compound; symmetry; system; method; bulk modulus B [GPa]; expt.
Ge₇Si₅; Cm, No. 8; -; PET-OMat-S (machine-learned potential); 70; -
La₂Ag₃Pd₃Al₄; Amm2, No. 38; -; MACE-MPA-0 (machine-learned potential); 84; -
LiBiO₃; R-3c, No. 167; -; SevenNet-0+D3(BJ) (machine-learned potential); 102; -
Al₃PAs₂; Imm2, No. 44; -; PBEsol+D3(BJ); 79; -
Te; C2/m, No. 12; -; LDA; 61; Te (P3121): bulk modulus 23 GPa (298 K, isothermal)
Si; Ia-3, No. 206; -; r2SCAN; 92; bulk modulus 117 GPa (Si-III (bc8), pressure derivative fixed at 5, compression)
Na₃Sb; P6₃/mmc, No. 194; on the lattice of Na3As; PET-OMAD-S (machine-learned potential); 35; -
PtInAl; F-43m; -; LDA; 132; -